Computed values

methyl-terminated amorphous SiO₂ with residual OH (2.8 Si-CH₃ and 1.4 OH per nm²), a model of SiOCH, reaction O-H* + RuCp2 → O-Ru(C5H5)* + CpH (RuCp2 = bis(cyclopentadienyl)ruthenium) at a full inhibitor layer of (dimethylamino)trimethylsilane (bound by SiMe3(NMe2) + H* → SiC3H9* + C2H7N; 0.7 per nm²), 1.45 nm² cell / r2SCAN+rVV10 (remark: one patch of a glass that a learned potential made; the slab may have a lower form) / Bader charge of the reacting O atom at the transition state -1.44 e / Bader charge of the reacting H atom at the transition state 0.41 e / Bader charge of the reacting Ru atom at the transition state 0.82 e / Bader charge of the reacting C atom at the transition state -0.17 e